Relaxed structures from a DFT study of the reaction S-H* + AlMe3 → S-AlMe2* + CH4 (first ligand exchange) on zinc-blende ZnS(110), with one H2S for each top Zn, a third of them split into SH and H

They can include metastable forms and reference structures, such as a clean host or a free molecule. Learned potentials proposed many of the starting structures, and made any amorphous part.

A slab (AlC3H21S36Zn30), relaxed in r2SCAN+rVV10 with the first 24 atoms held:
91
Lattice="11.3905 0 0 0 10.7391 0 0 0 27.5" pbc="T T F"
S 1.895 3.932 6.009
S 5.694 3.935 6.002
S 9.492 3.94 6
S 1.895 9.301 6.009
S 5.688 9.309 6
S 9.487 9.304 6.002
Zn 0.001 4.998 6.58
Zn 3.793 4.993 6.576
Zn 7.592 4.996 6.572
Zn 3.789 10.368 6.58
Zn 7.589 10.366 6.572
Zn 11.387 10.363 6.576
Zn 5.689 2.686 7.943
Zn 9.492 2.686 7.937
Zn 5.689 8.055 7.937
Zn 9.491 8.056 7.943
Zn 1.89 2.691 7.958
Zn 1.901 8.06 7.958
S 3.791 1.343 8.073
S 7.591 1.341 8.067
S 11.386 1.336 8.069
S -0.001 6.712 8.073
S 3.794 6.706 8.069
S 7.59 6.71 8.067
S 1.894 3.998 9.928
S 5.708 4.014 9.901
S 9.492 3.993 9.92
S 1.879 9.384 9.912
S 5.689 9.367 9.909
S 9.489 9.363 9.926
Zn 11.362 0.001 9.986
Zn 3.79 5.343 9.971
Zn 7.616 5.366 9.974
Zn 11.385 5.354 9.986
Zn 3.797 10.718 9.977
Zn 7.592 10.717 9.976
Zn 5.695 2.609 11.735
Zn 1.889 7.981 11.748
S 3.785 1.333 11.847
S 3.804 6.704 11.843
S 7.598 6.738 11.836
S 7.597 1.304 11.877
S 11.377 1.357 11.86
Zn 1.897 2.728 11.889
Zn 9.46 2.718 11.875
S 11.379 6.672 11.895
Zn 5.691 8.108 11.87
Zn 9.519 8.094 11.885
S 5.627 4.149 13.563
S 1.98 9.517 13.569
Zn 11.324 5.15 13.682
Zn 3.524 5.388 13.733
Zn 7.692 5.352 13.662
Zn 7.656 10.568 13.69
Zn 11.302 10.703 13.687
Zn 4.033 0.119 13.825
S 9.409 3.899 13.847
S 5.738 9.32 13.815
S 1.834 3.899 13.854
S 9.551 9.274 13.867
H 5.558 3.306 14.618
H 2.017 8.712 14.65
H 6.894 7.802 15.035
H 3.428 2.468 15.109
H 4.377 7.741 15.055
H 8.166 2.303 15.179
H 10.747 7.598 15.21
S 3.721 6.706 15.63
S 7.515 6.74 15.65
S 7.71 1.149 15.745
S 0.158 1.239 15.734
H 1.513 1.401 15.672
S 3.999 1.395 15.701
H 6.381 1.495 15.726
H 1.143 6.852 15.715
S 11.24 6.447 15.75
H 6.32 6.259 16.074
H 0.304 0.145 16.522
H 2.321 9.916 16.704
H 0.939 8.828 17.022
H 5.386 9.104 17.352
C 1.897 9.193 17.408
Al 3.222 7.775 17.85
C 5.027 8.492 18.188
H 1.676 9.752 18.326
H 1.658 5.765 18.365
H 5.776 7.715 18.37
C 2.56 6.195 18.812
H 3.308 5.398 18.86
H 5.03 9.144 19.069
H 2.3 6.441 19.847

A slab (AlC3H21S36Zn30), relaxed in r2SCAN+rVV10 with the first 24 atoms held:
91
Lattice="11.3905 0 0 0 10.7391 0 0 0 27.5" pbc="T T F"
S 1.895 3.932 6.009
S 5.694 3.935 6.002
S 9.492 3.94 6
S 1.895 9.301 6.009
S 5.688 9.309 6
S 9.487 9.304 6.002
Zn 0.001 4.998 6.58
Zn 3.793 4.993 6.576
Zn 7.592 4.996 6.572
Zn 3.789 10.368 6.58
Zn 7.589 10.366 6.572
Zn 11.387 10.363 6.576
Zn 5.689 2.686 7.943
Zn 9.492 2.686 7.937
Zn 5.689 8.055 7.937
Zn 9.491 8.056 7.943
Zn 1.89 2.691 7.958
Zn 1.901 8.06 7.958
S 3.791 1.343 8.073
S 7.591 1.341 8.067
S 11.386 1.336 8.069
S -0.001 6.712 8.073
S 3.794 6.706 8.069
S 7.59 6.71 8.067
S 1.891 3.998 9.928
S 5.709 4.009 9.908
S 9.49 3.991 9.922
S 1.882 9.384 9.909
S 5.691 9.37 9.911
S 9.491 9.365 9.926
Zn 11.364 0.001 9.984
Zn 3.79 5.337 9.965
Zn 7.616 5.363 9.971
Zn 11.38 5.352 9.988
Zn 3.8 10.721 9.979
Zn 7.594 10.721 9.977
Zn 1.882 7.951 11.722
S 3.786 1.342 11.849
S 11.383 1.365 11.85
Zn 5.696 2.619 11.756
S 3.804 6.692 11.835
S 7.603 6.74 11.829
S 7.599 1.314 11.878
Zn 1.897 2.745 11.902
Zn 9.468 2.726 11.886
S 11.371 6.656 11.907
Zn 5.686 8.093 11.86
Zn 9.524 8.097 11.885
S 1.946 9.487 13.537
S 5.646 4.169 13.588
Zn 11.361 5.135 13.714
Zn 3.551 5.38 13.744
Zn 7.722 5.365 13.661
Zn 7.632 10.57 13.676
Zn 11.296 10.727 13.683
Zn 3.983 0.062 13.777
S 5.724 9.309 13.809
S 1.862 3.881 13.882
S 9.425 3.9 13.864
S 9.542 9.3 13.857
H 2.029 8.664 14.606
H 5.589 3.389 14.687
H 6.849 7.8 15.025
H 8.161 2.306 15.214
H 10.731 7.615 15.186
H 4.472 7.682 15.198
S 3.552 6.769 15.59
S 7.666 6.844 15.584
S 7.675 1.149 15.748
S 0.218 1.289 15.694
H 1.623 1.31 15.702
S 3.785 1.327 15.658
H 6.37 1.536 15.749
S 11.221 6.489 15.78
H 1.12 6.911 15.772
H 6.656 6.224 16.242
H 0.162 0.226 16.519
H 4.074 0.321 16.505
H 6.553 4.407 16.828
H 5.064 3.465 16.87
C 5.604 4.285 17.356
H 2.143 4.381 17.383
Al 4.301 5.758 17.705
H 5.804 7.872 18.057
C 2.54 5.011 18.189
H 5.879 3.91 18.352
H 1.788 5.776 18.408
C 4.987 7.38 18.598
H 4.197 8.128 18.725
H 2.601 4.37 19.075
H 5.373 7.157 19.599

A slab (AlC3H21S36Zn30), relaxed in r2SCAN+rVV10 with the first 24 atoms held:
91
Lattice="11.3905 0 0 0 10.7391 0 0 0 27.5" pbc="T T F"
S 1.895 3.932 6.009
S 5.694 3.935 6.002
S 9.492 3.94 6
S 1.895 9.301 6.009
S 5.688 9.309 6
S 9.487 9.304 6.002
Zn 0.001 4.998 6.58
Zn 3.793 4.993 6.576
Zn 7.592 4.996 6.572
Zn 3.789 10.368 6.58
Zn 7.589 10.366 6.572
Zn 11.387 10.363 6.576
Zn 5.69 2.686 7.943
Zn 9.492 2.686 7.937
Zn 5.688 8.055 7.937
Zn 9.491 8.056 7.943
Zn 1.89 2.691 7.958
Zn 1.901 8.06 7.958
S 3.791 1.343 8.074
S 7.591 1.341 8.067
S 11.386 1.336 8.069
S -0.001 6.712 8.073
S 3.794 6.706 8.069
S 7.59 6.71 8.067
S 1.891 4.001 9.925
S 5.709 4.017 9.896
S 9.491 3.993 9.922
S 1.88 9.383 9.91
S 5.691 9.366 9.914
S 9.489 9.361 9.929
Zn 3.788 5.343 9.969
Zn 7.618 5.369 9.975
Zn 11.381 5.357 9.991
Zn 3.799 10.717 9.977
Zn 7.593 10.717 9.976
Zn 11.362 10.737 9.983
Zn 5.693 2.614 11.726
Zn 1.885 7.965 11.734
S 3.784 1.337 11.845
S 11.382 1.361 11.849
S 3.803 6.698 11.839
S 7.6 6.736 11.843
S 7.596 1.31 11.876
Zn 1.896 2.743 11.894
Zn 9.466 2.721 11.88
S 11.375 6.664 11.911
Zn 5.687 8.099 11.871
Zn 9.521 8.096 11.893
S 5.627 4.152 13.558
S 1.966 9.504 13.556
Zn 11.355 5.137 13.711
Zn 7.707 5.339 13.664
Zn 3.546 5.382 13.744
Zn 7.635 10.572 13.685
Zn 11.305 10.724 13.683
Zn 4.008 0.09 13.797
S 5.727 9.311 13.824
S 1.855 3.883 13.868
S 9.424 3.893 13.858
S 9.546 9.302 13.866
H 5.529 3.311 14.61
H 2.038 8.67 14.617
H 6.816 7.751 15.043
H 8.178 2.313 15.205
H 10.709 7.609 15.18
H 4.458 7.673 15.255
S 3.867 1.42 15.645
S 3.537 6.746 15.609
S 7.6 6.777 15.616
S 7.686 1.161 15.746
S 0.233 1.31 15.69
H 1.624 1.366 15.689
H 6.377 1.548 15.729
S 11.199 6.484 15.775
H 1.097 6.909 15.775
H 6.561 6.156 16.225
H 0.206 0.253 16.526
H 4.178 0.439 16.515
H 5.917 4.092 16.52
H 2.169 4.131 17
C 5.7 4.452 17.53
Al 4.123 5.663 17.753
C 2.407 4.699 17.907
H 6.637 4.828 17.955
H 5.447 3.551 18.103
H 1.559 5.359 18.116
H 5.316 7.856 18.454
H 2.442 3.968 18.723
C 4.469 7.274 18.835
H 3.608 7.949 18.872
H 4.715 7.02 19.872

A slab (AlC2H17S36Zn30), relaxed in r2SCAN+rVV10 with the first 24 atoms held:
86
Lattice="11.3905 0 0 0 10.7391 0 0 0 27.5" pbc="T T F"
S 1.895 3.932 6.009
S 5.694 3.935 6.002
S 9.492 3.94 6
S 1.895 9.301 6.009
S 5.688 9.309 6
S 9.487 9.304 6.002
Zn 0.001 4.998 6.58
Zn 3.793 4.993 6.576
Zn 7.592 4.996 6.572
Zn 3.789 10.368 6.58
Zn 7.589 10.366 6.572
Zn 11.387 10.363 6.576
Zn 5.689 2.686 7.943
Zn 9.492 2.686 7.937
Zn 5.689 8.055 7.937
Zn 9.491 8.056 7.943
Zn 1.89 2.691 7.958
Zn 1.901 8.06 7.958
S 3.791 1.343 8.073
S 7.591 1.341 8.067
S 11.386 1.336 8.069
S -0.001 6.712 8.073
S 3.794 6.706 8.069
S 7.59 6.71 8.067
S 1.892 3.997 9.931
S 5.704 4.014 9.901
S 9.492 3.995 9.916
S 1.881 9.384 9.911
S 5.69 9.366 9.914
S 9.491 9.362 9.925
Zn 11.362 0.002 9.992
Zn 3.787 5.347 9.981
Zn 7.612 5.364 9.974
Zn 11.385 5.352 9.982
Zn 3.8 10.715 9.969
Zn 7.594 10.714 9.969
Zn 5.694 2.613 11.736
Zn 1.901 7.96 11.728
S 3.777 1.342 11.834
S 7.591 6.736 11.835
S 7.605 1.322 11.856
S 11.382 1.34 11.879
Zn 1.882 2.738 11.903
Zn 9.482 2.723 11.871
S 3.813 6.694 11.862
S 11.38 6.675 11.885
Zn 5.689 8.109 11.881
Zn 9.51 8.09 11.883
S 5.632 4.136 13.572
S 1.947 9.47 13.578
Zn 3.96 0.013 13.715
Zn 11.389 5.18 13.685
Zn 7.677 5.365 13.673
Zn 7.643 10.576 13.651
Zn 11.278 10.711 13.741
S 9.44 3.952 13.825
Zn 3.551 5.439 13.818
S 5.731 9.33 13.826
S 1.874 3.9 13.868
S 9.52 9.267 13.858
H 5.587 3.319 14.645
H 2.1 8.643 14.637
H 8.36 2.389 14.976
H 6.927 7.828 15.007
H 0.114 2.415 15.206
H 10.838 7.666 15.193
S 3.921 1.393 15.607
S 7.689 1.358 15.606
S 0.02 1.182 15.743
S 11.312 6.517 15.75
S 3.668 6.749 15.689
S 7.386 6.712 15.663
H 1.243 6.877 15.704
H 6.087 6.359 15.906
H 8.851 0.9 16.121
H 4.615 0.513 16.353
H 3.243 5.779 16.522
Al 1.999 1.257 17.01
H 1.8 3.788 17.133
H 2.224 9.427 17.174
C 1.924 3.003 17.887
C 2.112 10.251 17.887
H 2.839 3.226 18.443
H 1.22 10.041 18.486
H 1.087 3.087 18.586
H 2.969 10.191 18.565

A slab (AlC2H17S36Zn30), relaxed in r2SCAN+rVV10 with the first 24 atoms held:
86
Lattice="11.3905 0 0 0 10.7391 0 0 0 27.5" pbc="T T F"
S 1.895 3.932 6.009
S 5.694 3.935 6.002
S 9.492 3.94 6
S 1.895 9.301 6.009
S 5.688 9.309 6
S 9.487 9.304 6.002
Zn 0.001 4.998 6.58
Zn 3.793 4.993 6.576
Zn 7.592 4.996 6.572
Zn 3.789 10.368 6.58
Zn 7.589 10.366 6.572
Zn 11.387 10.363 6.576
Zn 5.689 2.686 7.943
Zn 9.492 2.686 7.937
Zn 5.689 8.055 7.937
Zn 9.491 8.056 7.943
Zn 1.89 2.691 7.958
Zn 1.901 8.06 7.958
S 3.791 1.343 8.073
S 7.591 1.341 8.067
S 11.386 1.336 8.069
S -0.001 6.712 8.073
S 3.794 6.706 8.069
S 7.59 6.71 8.067
S 1.895 3.997 9.929
S 5.705 4.011 9.903
S 9.491 3.99 9.92
S 1.879 9.387 9.909
S 5.69 9.371 9.914
S 9.489 9.364 9.921
Zn 11.36 0.005 9.991
Zn 3.789 5.347 9.98
Zn 11.384 5.347 9.979
Zn 7.614 5.362 9.973
Zn 3.798 10.716 9.97
Zn 7.594 10.72 9.975
Zn 5.699 2.608 11.737
Zn 1.892 7.962 11.724
S 3.776 1.345 11.839
S 7.593 6.737 11.832
S 7.607 1.317 11.871
S 11.381 1.341 11.877
Zn 1.877 2.739 11.9
Zn 9.48 2.725 11.883
S 3.811 6.706 11.853
S 11.379 6.667 11.883
Zn 5.694 8.112 11.879
Zn 9.518 8.086 11.874
S 5.615 4.156 13.556
S 1.944 9.468 13.572
Zn 3.958 0 13.701
Zn 11.362 5.177 13.693
Zn 7.677 5.365 13.668
Zn 7.663 10.558 13.659
S 9.423 3.94 13.843
Zn 3.541 5.465 13.811
S 5.738 9.329 13.829
Zn 11.278 10.718 13.752
S 1.87 3.918 13.858
S 9.539 9.253 13.85
H 5.559 3.359 14.64
H 2.104 8.636 14.627
H 6.948 7.83 15.018
H 8.428 2.293 15.127
H 0.364 2.43 15.085
H 10.803 7.662 15.195
H 6.571 1.716 15.596
S 7.816 1.206 15.705
S 0 1.274 15.688
S 3.913 1.293 15.666
S 7.385 6.704 15.668
S 3.667 6.765 15.685
H 1.217 6.895 15.699
S 11.294 6.518 15.753
H 6.078 6.37 15.901
H 4.507 0.311 16.373
H 3.221 5.807 16.519
Al 1.924 1.188 17.022
H 2.074 9.353 17.109
H 1.88 3.724 17.208
C 1.985 10.156 17.848
C 1.931 2.913 17.943
H 1.083 9.954 18.434
H 2.839 3.066 18.534
H 2.836 10.046 18.527
H 1.076 3.03 18.615

A slab (AlC2H17S36Zn30), relaxed in r2SCAN+rVV10 with the first 24 atoms held:
86
Lattice="11.3905 0 0 0 10.7391 0 0 0 27.5" pbc="T T F"
S 1.895 3.932 6.009
S 5.694 3.935 6.002
S 9.492 3.94 6
S 1.895 9.301 6.009
S 5.688 9.309 6
S 9.487 9.304 6.002
Zn 0.001 4.998 6.58
Zn 3.793 4.993 6.576
Zn 7.592 4.996 6.572
Zn 3.789 10.368 6.58
Zn 7.589 10.366 6.572
Zn 11.387 10.363 6.576
Zn 5.689 2.686 7.943
Zn 9.492 2.686 7.937
Zn 5.689 8.055 7.937
Zn 9.491 8.056 7.943
Zn 1.89 2.691 7.958
Zn 1.901 8.06 7.958
S 3.791 1.343 8.073
S 7.591 1.341 8.067
S 11.386 1.336 8.069
S -0.001 6.712 8.073
S 3.794 6.706 8.069
S 7.59 6.71 8.067
S 1.892 3.999 9.93
S 5.704 4.015 9.9
S 9.492 3.993 9.919
S 1.883 9.382 9.912
S 5.69 9.364 9.917
S 9.49 9.36 9.926
Zn 11.362 0 9.987
Zn 3.788 5.347 9.982
Zn 7.615 5.365 9.975
Zn 11.381 5.352 9.982
Zn 3.8 10.715 9.97
Zn 7.595 10.713 9.965
Zn 5.695 2.619 11.739
Zn 1.897 7.953 11.725
S 3.778 1.346 11.836
S 7.608 1.331 11.843
S 7.594 6.73 11.842
S 11.383 1.341 11.869
Zn 1.88 2.74 11.901
Zn 9.487 2.736 11.888
S 3.813 6.692 11.866
S 11.376 6.672 11.887
Zn 5.692 8.101 11.882
Zn 9.509 8.087 11.885
S 5.628 4.137 13.575
S 1.938 9.467 13.573
Zn 7.639 10.575 13.609
Zn 3.948 0.006 13.701
Zn 11.352 5.16 13.679
Zn 7.695 5.333 13.667
Zn 11.272 10.714 13.728
Zn 3.552 5.439 13.825
S 5.73 9.334 13.827
S 1.867 3.909 13.863
S 9.435 3.912 13.86
S 9.513 9.276 13.859
H 5.636 3.313 14.642
H 2.092 8.643 14.634
H 6.946 7.814 14.998
H 0.274 2.434 15.116
H 10.837 7.663 15.195
S 7.646 1.377 15.593
S 0.011 1.242 15.697
S 3.914 1.305 15.66
S 11.308 6.512 15.748
S 7.395 6.7 15.659
S 3.667 6.761 15.69
H 1.238 6.867 15.691
H 8.995 1.424 15.764
H 6.095 6.353 15.901
H 4.511 0.326 16.366
H 7.491 0.371 16.475
H 3.238 5.801 16.532
Al 1.955 1.214 17.024
H 1.845 3.749 17.163
H 2.091 9.379 17.16
C 1.921 2.955 17.914
C 1.999 10.196 17.883
H 2.829 3.143 18.495
H 1.093 10.008 18.468
H 1.069 3.064 18.591
H 2.845 10.097 18.571

A slab (AlC2H17S36Zn30), relaxed in r2SCAN+rVV10 with the first 24 atoms held:
86
Lattice="11.3905 0 0 0 10.7391 0 0 0 27.5" pbc="T T F"
S 1.895 3.932 6.009
S 5.694 3.935 6.002
S 9.492 3.94 6
S 1.895 9.301 6.009
S 5.688 9.309 6
S 9.487 9.304 6.002
Zn 0.001 4.998 6.58
Zn 3.793 4.993 6.576
Zn 7.592 4.996 6.572
Zn 3.789 10.368 6.58
Zn 7.589 10.366 6.572
Zn 11.387 10.363 6.576
Zn 5.69 2.686 7.943
Zn 9.492 2.686 7.937
Zn 5.688 8.055 7.937
Zn 9.491 8.056 7.943
Zn 1.89 2.691 7.958
Zn 1.901 8.06 7.958
S 3.791 1.343 8.074
S 7.591 1.341 8.067
S 11.386 1.336 8.069
S -0.001 6.712 8.073
S 3.794 6.706 8.069
S 7.59 6.71 8.067
S 1.894 3.997 9.93
S 5.705 4.01 9.904
S 9.491 3.991 9.92
S 1.879 9.388 9.906
S 5.691 9.372 9.913
S 9.49 9.363 9.923
Zn 11.36 0.005 9.991
Zn 3.789 5.345 9.979
Zn 11.383 5.349 9.981
Zn 7.614 5.363 9.973
Zn 3.797 10.717 9.971
Zn 7.597 10.72 9.975
Zn 5.697 2.606 11.739
Zn 1.89 7.96 11.717
S 3.774 1.344 11.84
S 3.809 6.706 11.848
S 7.593 6.738 11.834
S 7.608 1.318 11.872
S 11.381 1.341 11.875
Zn 1.876 2.743 11.903
Zn 9.483 2.725 11.882
S 11.378 6.665 11.888
Zn 5.691 8.107 11.871
Zn 9.52 8.088 11.878
S 5.614 4.158 13.554
S 1.937 9.465 13.566
Zn 3.945 0.006 13.708
Zn 11.37 5.179 13.706
Zn 7.681 5.355 13.662
Zn 7.678 10.569 13.667
S 9.429 3.938 13.842
Zn 3.543 5.475 13.815
S 5.741 9.343 13.817
Zn 11.275 10.723 13.755
S 1.877 3.918 13.861
S 9.539 9.25 13.857
H 5.545 3.369 14.643
H 2.073 8.618 14.612
H 6.894 7.798 15.021
H 8.443 2.299 15.121
H 0.423 2.426 15.092
H 10.851 7.652 15.235
H 4.266 7.758 15.184
H 6.58 1.739 15.582
S 7.82 1.219 15.703
S 0.008 1.28 15.685
S 3.904 1.297 15.668
S 3.632 6.698 15.731
S 7.402 6.699 15.666
S 11.307 6.491 15.778
H 1.241 6.846 15.765
H 6.136 6.283 15.958
H 4.529 0.336 16.376
Al 1.919 1.111 17.031
H 2.087 9.265 16.984
H 1.958 3.637 17.385
C 1.975 10.034 17.755
C 1.938 2.772 18.057
H 1.061 9.798 18.308
H 2.808 9.896 18.451
H 2.818 2.848 18.701
H 1.056 2.875 18.694

A slab (AlC2H17S36Zn30), relaxed in r2SCAN+rVV10 with the first 24 atoms held:
86
Lattice="11.3905 0 0 0 10.7391 0 0 0 27.5" pbc="T T F"
S 1.895 3.932 6.009
S 5.694 3.935 6.002
S 9.492 3.94 6
S 1.895 9.301 6.009
S 5.688 9.309 6
S 9.487 9.304 6.002
Zn 0.001 4.998 6.58
Zn 3.793 4.993 6.576
Zn 7.592 4.996 6.572
Zn 3.789 10.368 6.58
Zn 7.589 10.366 6.572
Zn 11.387 10.363 6.576
Zn 5.69 2.686 7.943
Zn 9.492 2.686 7.937
Zn 5.688 8.055 7.937
Zn 9.491 8.056 7.943
Zn 1.89 2.691 7.958
Zn 1.901 8.06 7.958
S 3.791 1.343 8.074
S 7.591 1.341 8.067
S 11.386 1.336 8.069
S -0.001 6.712 8.073
S 3.794 6.706 8.069
S 7.59 6.71 8.067
S 1.893 4.007 9.925
S 5.711 4.016 9.9
S 9.486 4 9.915
S 1.88 9.379 9.914
S 5.691 9.362 9.915
S 9.491 9.354 9.932
Zn 3.793 5.343 9.968
Zn 7.615 5.379 9.989
Zn 11.379 5.356 9.986
Zn 3.799 10.712 9.973
Zn 7.595 10.71 9.969
Zn 11.361 10.735 9.98
Zn 5.699 2.599 11.722
Zn 1.882 7.952 11.731
S 3.775 1.346 11.831
S 11.384 1.385 11.828
S 3.808 6.7 11.841
S 7.602 1.301 11.865
Zn 9.456 2.733 11.872
Zn 1.897 2.762 11.902
S 7.595 6.719 11.876
S 11.37 6.661 11.905
Zn 5.701 8.099 11.878
Zn 9.507 8.085 11.899
S 1.965 9.517 13.541
Zn 11.302 0.002 13.642
S 5.644 4.104 13.565
Zn 11.341 5.132 13.695
Zn 3.6 5.348 13.718
Zn 7.648 10.563 13.672
Zn 4.022 0.108 13.774
S 9.419 3.89 13.85
Zn 7.693 5.37 13.76
S 5.725 9.33 13.817
S 1.863 3.905 13.883
S 9.565 9.311 13.859
H 5.503 3.289 14.633
H 1.975 8.738 14.639
H 4.402 7.782 14.985
H 8.199 2.31 15.167
H 10.658 7.625 15.178
H 7.156 7.792 15.158
S 3.857 1.402 15.648
S 3.766 6.743 15.597
S 7.705 1.165 15.731
S 0.23 1.298 15.677
H 1.622 1.342 15.68
H 6.397 1.545 15.702
S 7.574 6.632 15.717
H 1.093 6.963 15.676
S 11.21 6.514 15.752
H 0.194 0.219 16.485
H 4.193 0.411 16.496
H 6.252 3.798 16.919
Al 5.632 6.299 17.014
H 4.607 3.972 17.508
C 5.605 4.417 17.549
H 5.649 8.771 17.685
C 5.603 7.826 18.236
H 5.968 4.3 18.574
H 4.694 7.849 18.843
H 6.455 7.815 18.923
